DFT results

We ran a collision-limit estimate on PBE0-D3(BJ) on the gas-phase reaction [Bi(OEt)3]2 → 2 Bi(OEt)3 (remark: not checked against measurements; at the collision or kT/h limit) and found that its log10(k∞,max/s⁻¹) at 300 °C is 13.1.
When a substitutional manganese dopant in silicon (most stable configuration of each charge state) is calculated with HSE06, the relaxation volume in charge state 0 is 5.6 Å^3, the minimum dE_f/dε over defect orientations for biaxial tensile strain in the (001) plane, charge state 0 is -87 meV/%, the (dE_f/dε_∥)_max over orientations, (001) biaxial strain, tension positive, q = 0 is 45 meV/%, the strain derivative of the defect formation energy for uniaxial stress along [110] (tensile strain positive), charge state 0, minimum over defect orientations is -41 meV/% and the highest slope of formation energy vs. tensile strain among defect orientations, uniaxial stress along [110], charge 0 is 21 meV/%.
We ran r2SCAN+rVV10 on the reaction butanal → C4H7O* + H* (by C-H scission) on bare (110) face of molybdenum (1.12 nm² supercell) and found that its C–H separation at the saddle point for the bond that breaks is 1.58 angstrom, its lower bound for the imaginary normal-mode frequency of the first-order saddle point is 970 cm-1 and its zero-point energy of the transition state less that of the separated reactants is -0.17 eV.
When an interstitial ruthenium atom in cubic boron phosphide is calculated with HSE06, the shortest Ru–B bond length, q = +1 is 1.97 angstrom, the shortest Ru–B bond length, q = 0 is 2.09 angstrom and the shortest Ru–B bond length, q = -1 is 2.09 angstrom.
When Si on Zr's site next to interstitial O in monoclinic ZrO2 in P21/c (in its lowest form at each charge) is calculated with DD-r2SCAN (remark: not checked against measurements), the V_rel (q = -2, EF = VBM) is -2.1 Å^3, the Ω_rel for q = -2 with EF at the conduction-band minimum is -2.7 Å^3, the slope of defect formation energy vs. (001) biaxial tensile strain, charge state -2, Fermi level at VBM is 40 meV/% and the linear coefficient of E_f(ε) for uniaxial stress in the [100] direction, ε > 0 in tension, charge state -2, εF at the VBM is -25 meV/%.
When an O atom (bonded to 2 Al at 1.79 to 1.93 Å and 2 W at 2.25 to 2.27 Å; 1.9 Å into the amorphous Al2O3 from the electrode's outer plane) in a stack of W(110)/a-Al2O3/W(110) MIM structure with 6.2 added oxygen atoms per nm² is calculated with LAK ΔSCF on r2SCAN geometries (remark: atoms' shifts narrowly missed their lab check; one small model of the interface; the stack has a lower, rebuilt form; the oxide's binding energies are probably too high), the oxygen 1s photoelectron binding energy Eb below the Fermi level, calibrated to one experimental reference line is 531.10 eV.
When the gas-phase reaction CHI3 → CHI2 + I is calculated with ωB97M(2)//PBE0-D3(BJ), the bond dissociation enthalpy (BDE) at 298 K is 191.3 kJ mol⁻¹.
When crystalline InGaZnO4 (R3m) containing 4.9×10²⁰ cm⁻³ of substitutional Si on 4% of the In positions (gallium and zinc occupying different crystal layers, neutral dopant superlattice, r2SCAN cell parameters of the undoped host, SOC excluded) is calculated with TASK on r2SCAN geometries (remark: the same calculation in HSE06 missed its lab check), the theoretical Eg(doped) − Eg(undoped), taken between host-like band edges is -0.063 eV.
We ran HSE06 band edges on the r2SCAN+rVV10 line-up on the Ag(001)/P4mm-PbTiO3(001)/Ag(001) junction in short circuit (17 cation planes thick, ending in PbO, fcc Ag strained to fit the film, abrupt single-domain model) (remark: this method missed its lab check; the electrode is strained by up to 5.0%; sensitive to the k-mesh; a band edge is near the Fermi level in r2SCAN+rVV10, so carriers may spill into the film) and found that its Schottky barrier for electrons ΦBn (P away from the contact) is 2.00 eV, its n-type Schottky barrier with polarisation pointing towards the interface is 0.57 eV, its hole barrier height for polarization directed away from the interface is 0.87 eV and its depth of the valence-band maximum below the electrode Fermi level (P toward the interface) is 2.30 eV.
We ran r2SCAN-D4//PBE0-D3(BJ) on the gas-phase reaction Ir(EtCp)(cod) → Ir(EtCp) + cod (cod: 1,5-cyclooctadiene) (remark: not checked against measurements) and found that its enthalpy of reaction at 298 K is 491.8 kJ mol⁻¹.
We ran PBE0-D3(BJ)//ωB97X-D3(BJ) on gaseous NbF4(NHMe) (name: tetrafluoro(methylamido)niobium) (remark: not checked against measurements) and found that its VIE is 10.24 eV, its electron affinity at the fixed neutral geometry is 1.00 eV, its adiabatic EA is 1.55 eV and its anion VDE is 2.10 eV.
When an extra Ga atom in amorphous silicon oxycarbide with 9% C and no H (charge +2, mean over cells' lowest sites) is calculated with r2SCAN (remark: this method missed its lab check; the glass is a bond-switching model; charge or spin leaves the guest in some cells), the nearest-neighbor distance of Ga is 1.98 angstrom.